Ag₃P₂O₈ in P-1, no. 2 | r2SCAN meta-GGA | plasma frequency: 0.29 eV | rms electron group velocity at EF: 0.88 ×10⁵ m/s | ρλ: 581 ×10⁻¹⁶ Ω m² | minimum plasma frequency: 0.17 eV | Drude plasma energy (maximum over directions): 0.41 eV | resistivity–mean free path product along the best axis: 324 ×10⁻¹⁶ Ω m²